Computed values

## K2H2VOF5 in C2/c, neutral V vacancy, 44-atom cell
PBEsol results
total magnetization of the cell: 3 μ_B
largest on-site spin moment: 0.848 μ_B

## Ca2VO3 in C2/m, monoclinic, neutral point defect Va_Ca, 48-atom cell
r2SCAN+D3(BJ)-ATM results
remark: doubtful
total magnetization of the cell: 0.103 μ_B
largest on-site spin moment: 2.257 μ_B

## ZrGe2O6 in C2/c, monoclinic, vanadium incorporated on the zirconium sublattice, 1 in 4
PBEsol results
total magnetization of the cell: 1 μ_B
largest on-site spin moment: 0.779 μ_B

## Y2MnAuC in P4/mmm, tetragonal, point defect O_C, 1 in 6
HSE06 results
total magnetization of the cell: 0.001 μ_B

## HfFe4Pt in F-43m, cubic, neutral point defect Vac_Pt, 24-atom cell
HSE12s results
remark: doubtful
total magnetization of the cell: 45.65 μ_B

## K2HgTe2 in Ibam, orthorhombic, point defect Sb_Te, 1 in 12
r2SCAN results
total magnetization of the cell: 1 μ_B
largest on-site spin moment: 0.404 μ_B

## Cd3PI3 in Pm, Ga substituting for Cd (site 2 of 3), 1 in 12
r2SCAN+rVV10 results
total magnetization of the cell: 1 μ_B
largest on-site spin moment: 0.244 μ_B

## MgTiTa2O8 in C2, monoclinic, neutral point defect Vac_Ta (6-fold site), 24-atom cell
r2SCAN results
total magnetization of the cell: 5 μ_B
largest on-site spin moment: 1.087 μ_B